At the PBEsol level, RuCoNiAl3 (space group P4mm) (+2% biaxial strain in the (001) plane, other dimensions held) shows a room-temperature resistivity of 11.0 μΩ-cm.